DFT results

compound  symmetry  case  theory  remark  result
Rh5Pt  P4/mmm  (110) surface, 3.8 Å film  vdW-DF-cx  -  density of states within about 0.2 eV of the Fermi level 2.247 states/eV per atom
SiGe  P3m1  As substituting for Ge (site 1 of 3), 1 in 12  DFT-LDA  -  computed gap between filled and empty levels 0.000 eV
Ta3WRu2(101) slab  P4/mmm  film 12.0 angstroms in thickness  DFT (PBEsol)  -  computed band gap 0.00 eV
V2Fe3Pt3  Pmmm  neutral iron vacancy (site 3 of 3), 32-atom supercell  BEEF-vdW  doubtful  density of states within about 0.4 eV of the Fermi level 0.794 states/eV per atom; spin polarisation near the Fermi level -74.68 %; net spin moment of the cell 12.52 μB; largest spin moment on one atom 2.623 μB
Cu3N  Pm-3m  Mn substituting for Cu, 1 in 24  PBEsol+U  -  net spin moment of the cell 4.056 μB; largest spin moment on one atom 3.988 μB
TiMoCu(100) slab  P4/nmm  film 6.2 angstroms in thickness  DFT-LDA  -  density of states within about 0.2 eV of the Fermi level 1.190 states/eV per atom
KNaGe2As2  -  (11-20) film, with a thickness of about 8 Å  DFT (PBEsol)  -  computed smallest direct gap 0.680 eV
B20 PtAl  P213  aluminum-site cobalt, sublattice concentration 1/16  BEEF-vdW  doubtful: it includes the strain energy of another functional's geometry  substitution energy 2.41 eV
Co3CuAl2  P4mm  neutral aluminum vacancy (next to 4 Al, 6 Co and 4 Cu), 24-atom supercell, elemental reference states  PET-OMat-S (machine-learned potential)  -  formation energy 2.27 eV
titanium disilicide  P3212  titanium-site manganese, sublattice concentration 1/9  r2SCAN+rVV10  -  substitution energy 1.22 eV
Pb3SnSe3Te(110) slab  P4mm  film 15.7 angstroms in thickness  r2SCAN meta-GGA  -  electron affinity 3.76 eV
Nb2RuAl3  -  (10-10) film, roughly 13 angstroms thick, using the ordered phase's crystallographic axes, outermost aluminum atoms replaced by titanium  DFT (PBEsol)  -  mean distance to the nearest neighbour 2.592 Å; height between the outermost atoms 12.06 Å; distance from a replaced site to the nearest atom of the rest of the film 2.411 Å